formula, theory, remark, "reaction energy relative to isolated adsorbed species, without coadsorbate interactions [eV]"
the reaction Mo(CH2CHCHCH2)2* + O* → Mo(CH2CHCHCH2)(CH2CHCCH2)* + OH* on Mo(110), rev-vdW-DF2, this method puts whole depositions too far uphill, 0.79